Computed values

At the the learned potential PET-OMATPES, at its own relaxed structure and not DFT's level, VThF$_6$ (space group Fm-3m) shows a V$_0$ (MLIP-relaxed structure) of 19.82 A^3/atom, a formation energy from a machine learning potential at its own optimized geometries of -3.829 eV/atom and a ML-potential decomposition energy (negative if stable, all structures relaxed with the same potential) of 90 meV atom⁻¹.